Simulation summary

Formula; Symmetry; Case; measured; Method; Result
Hg₂Zn₄SSe₅; Cm; -; -; HSE06; computed VBM–CBM gap 1.38 eV
MgY₂Ni₄Si₃; P4̄m2; -; -; HSE06; computed VBM–CBM gap 0.00 eV
Mn3Si; Fm-3m; -0.5% biaxial strain in the (001) plane; unstrained Mn3Si (D0_3, Fm-3m): ordered moment = 1.72 μB (for Mn, 4.2 K, C site); r2SCAN; "DOS near EF (about ±0.2 eV) 0.583 states/eV per atom; average electron speed at the Fermi level 2.546 10⁵ m/s; spin polarization around the Fermi energy 58.95 %; largest on-site spin moment 2.842 μB"
AgSbSeS; R3m; -; -; r2SCAN+D4; formation energy per atom -0.24 eV per atom
Ga₃B₂P₂Sb₃; I4̄m2; -; -; PBEsol; volume 20.7 Å3/atom
Ag₂TeI₆; R3̄; -; -; TASK; computed VBM–CBM gap 2.06 eV
NiTa2O6; P42/mnm; -; -; EV93; computed VBM–CBM gap 1.47 eV
CrAg₃; Pm3̄m; -; -; r2SCAN+rVV10; formation energy per atom 0.17 eV per atom
Cs₂PbClI₃; Immm; -; -; rSCAN; volume 50.0 Å3/atom
NaIn₄I₅; R3̄m; -; -; PBEsol0; "computed Eg^dir 2.311 eV; arithmetic mean of the Voigt and Reuss shear moduli 6.78 GPa; Hill Young's modulus EH 17.97 GPa; single-crystal elastic constant C11 25.10 GPa; single-crystal elastic constant C12 10.18 GPa; single-crystal elastic constant C13 15.44 GPa"
Na₂CdBr₄; Cmmm; ε = -2.25% along [001], all other strain components zero; -; r2SCAN; effective mass of electrons 0.39 m_0
Cu₄IrNiAl₆; P4mm; -; -; SevenNet-l3i5 (machine-learned potential); formation energy per atom -0.43 eV per atom